| crystal | space group | functional | onset of direct absorption at 1 per μm [eV] | theoretical onset above band gap [eV] | onset of direct absorption at 10 per μm [eV] | direct absorption at 589 nm [per μm] | efficiency of an ideal solar cell 0.5 μm thick by direct absorption [%] |
|---|---|---|---|---|---|---|---|
| K$_{5}$TcO$_{4}$Cl$_{2}$ | Amm2, No. 38 | r2SCAN shifted to the HSE06 gap | 2.80 | 0.01 | 5.85 | 0.00 | 6.4 |
| SrCa$_{2}$PbBr$_{8}$ | P2/m, No. 10 | r2SCAN shifted to the HSE06 gap + spin-orbit coupling | 3.90 | 0.07 | 4.01 | 0.00 | 0.1 |